Simulation summary

* Ta2MoWS8 (space group P1): optB86b-vdW (remark: doubtful: it includes the strain energy of another functional's geometry) formation energy referenced to the Cm phases of TaWS4 and TaMoS4 -0.476 meV/atom
* SrCaSb2O4Cl2 (space group Amm2): PBEsol calculated lowest direct band-gap energy E_dir 3.301 eV
* hexagonal Sc2C (space group P6_3/mmc, #194): MS-B86bl cell volume per atom 18.5 Å^3/atom
* SrAgCuGe2 (space group I-4m2): PBEsol (remark: without LO-TO splitting) highest Γ-point phonon frequency 214 cm⁻¹
* Cu2GeS2Te (space group Imm2), -2% uniaxial strain along [010]: SevenNet-l3i5 (machine-learned potential) cell volume per atom 21.3 Å^3/atom
* Ti2MoGe2 (space group C2/m): HSE06 ΔEf -0.23 eV/atom
* monoclinic Y6SbAs3Se2 (space group C2, #5): HSE12s density of electronic states g(E) within roughly 0.4 eV on either side of the Fermi level 0.255 states/eV per atom, formation energy referenced to the Immm phases of Y3Sb2Se and Y3As2Se 11.25 meV/atom
* tetragonal Li3InMn4Sn4 (space group I4mm, #107): MACE-MPA-0 (machine-learned potential) ω_max(Γ) of the simulation cell 298.5 cm⁻¹
* orthorhombic Zn2CdO3 (space group Cmc2_1, #36): r2SCAN average distance from Cd to its 4 nearest neighbors 2.208 Å
* orthorhombic BaS2 (space group Immm, #71): LDA min. optical phonon freq. at Γ (imag. as negative) 94.63 cm⁻¹
* tetragonal TiV5Sb2 (space group P-4m2, #115): PBEsol calculated Eg 0.00 eV
* In2ScAl2N5 (space group R3m): HSE06 calculated Eg 2.22 eV
* hexagonal Zr3Cu3SiGe2 (space group P-62m, #189): optPBE-vdW density of electronic states g(E) within roughly 0.2 eV on either side of the Fermi level 0.595 states/eV per atom
* tetragonal In4BiSb2Se (space group I-42m, #121): GAM calculated Eg 0.00 eV
* trigonal ZrVN (space group P3m1, #156): HSE06 cell volume per atom 13.0 Å^3/atom
* tetragonal Ta2NbSi2 (space group P4/mbm, #127): PBEsol+DMFT largest lasting magnetic moment of any d shell in the paramagnetic regime 0.121 μ_B, instantaneous d-shell moment (maximum over sites) 1.717 μ_B, quasiparticle mass enhancement 1.048